DFT results

When Ba replacing Hf neighboring C replacing O in baddeleyite-type hafnium dioxide (charge +2, on the O site with 3 Hf at 2.04 to 2.14 Å, atom: Hf with 6 O at 2.06 to 2.22 Å and 1 C at 2.39 Å, 2.3 Å from the defect) is calculated with r2SCAN meta-GGA, the net Bader charge on Hf in the ground state is 2.58 e and the defect-induced change in the Bader charge on hafnium is -0.07 e. When Hf replacing In neighboring N replacing O in bixbyite indium sesquioxide (charge 0, on the In site with 6 O at 2.13 to 2.23 Å, atom: Hf with 1 N at 2.07 Å and 5 O at 2.07 to 2.21 Å, part of the defect) is calculated with r2SCAN meta-GGA, the net Bader charge on Hf in the ground state is 2.56 e. When a Hf atom (bonded to 4 N, and to 2 Ge of the surface) of intact adsorbed Hf(NMe2)4 on bare Ge(100), with buckled dimers (p(2×2)) (coverage 0.78 per nm²) is calculated with r²SCAN on r²SCAN+rVV10 geometries (remark: less sure, as electrons probably drifted into a level that the hole pulls down), the QTAIM charge of Hf in the presence of the core hole, including the hole's charge is 2.13 e and the number of electrons gained by the adsorbate on core-hole formation from Bader analysis, which overestimates the charge transfer is 0.56. We ran r2SCAN meta-GGA on Hf replacing Si neighboring Mg replacing Si in beta-trisilicon tetranitride (charge 0, atom: Hf with 5 N at 1.87 to 2.86 Å, part of the defect) and found that its net Bader charge on Hf in the ground state is 2.24 e.